| compound | system | theory | remark | result |
|---|---|---|---|---|
| amorphous form of InGaZnO4 | In atom (bonded to 6 O; 3.98 Å from the defect) at an O vacancy (charge 0; the missing O was bonded to 2 In, 1 Ga and 1 Zn; nearest metals In at 2.0 Å, In at 2.1 Å, Ga at 2.4 Å, Zn at 2.4 Å and In at 3.2 Å) | HSE06 on r²SCAN geometries | such values missed their lab check, which had only other elements; a learned potential made the glass | ¹¹⁵In NMR quadrupolar coupling parameter C_Q 261 MHz |
| amorphous InGaZnO_x (In/Ga/Zn molar ratio 2/1/1) | In atom (bonded to 4 O at 2.04 to 2.11 Å), quenched structure 6, no defects | LAK on r²SCAN geometries | such values missed their lab check, which had only other elements; a learned potential made the glass | ¹¹⁵In NMR quadrupolar coupling parameter C_Q 109 MHz |
| amorphous InGaZnO_x (In/Ga/Zn molar ratio 3/2/1) | In atom (bonded to 6 O; 2.67 Å from the defect) at interstitial H (charge -1; as a hydroxyl; nearest metals Zn at 2.5 Å, Ga at 2.5 Å, In at 2.7 Å, In at 2.8 Å and Ga at 3.0 Å) | HSE06 on r²SCAN geometries | such values missed their lab check, which had only other elements; a learned potential made the glass; metals trap two of the electrons, and in HSE06 such forms are almost never as stable as charge +1 | ¹¹⁵In NMR quadrupolar coupling parameter C_Q 137 MHz |
| a-In-Ga-O (cation ratio In:Ga = 1:1) | In atom (bonded to 6 O at 2.13 to 2.45 Å), quenched structure 1, no defects | HSE06 on r²SCAN geometries | such values missed their lab check, which had only other elements; a learned potential made the glass | ¹¹⁵In NMR quadrupolar coupling parameter C_Q 132 MHz |
| amorphous In-Ga-Zn oxide (In:Ga:Zn = 4:1:1) | In atom (bonded to 4 O and 1 H; to 5 O without the defect; 1.94 Å from the defect) at an O vacancy holding two H (charge 0; as two H on metals; the missing O was bonded to 4 In; nearest metals In at 2.2 Å, In at 2.2 Å, In at 2.2 Å, In at 2.3 Å and In at 3.7 Å) | HSE06 on r²SCAN geometries | such values missed their lab check, which had only other elements; a learned potential made the glass; includes a lasting rearrangement of the glass | ¹¹⁵In NMR quadrupolar coupling parameter C_Q 279 MHz |
| a-In-Ga-O (cation ratio In:Ga = 3:1) | In atom (bonded to 5 O; to 6 O without the defect; 3.80 Å from the defect) at an O vacancy holding two H (charge +2; as one H on metal and a hydroxyl; the missing O was bonded to 1 In and 2 Ga; nearest metals In at 1.8 Å, Ga at 1.8 Å, Ga at 2.7 Å, Ga at 2.9 Å and Ga at 3.5 Å) | r²SCAN | such values missed their lab check, which had only other elements; a learned potential made the glass | ¹¹⁵In NMR quadrupolar coupling parameter C_Q 346 MHz; quadrupolar asymmetry parameter η_Q 0.01 |
| amorphous InGaZnO_x (In/Ga/Zn molar ratio 5/1/6) | In atom (bonded to 4 O; 3.94 Å from the defect) at an O vacancy holding two H (charge +2; as one H on metal and a hydroxyl; the missing O was bonded to 2 In and 1 Ga; nearest metals Ga at 1.7 Å, In at 2.1 Å, Zn at 3.2 Å, In at 3.3 Å and Zn at 3.4 Å) | r²SCAN | such values missed their lab check, which had only other elements; a learned potential made the glass | ¹¹⁵In NMR quadrupolar coupling parameter C_Q 177 MHz; quadrupolar asymmetry parameter η_Q 0.79 |
| amorphous InGaZnO_x (In/Ga/Zn molar ratio 5/1/3) | In atom (bonded to 5 O at 2.06 to 2.31 Å), quenched structure 3, no defects | r²SCAN with semicore states | such values missed their lab check, which had only other elements; a learned potential made the glass | ¹¹⁵In NMR quadrupolar coupling parameter C_Q 356 MHz |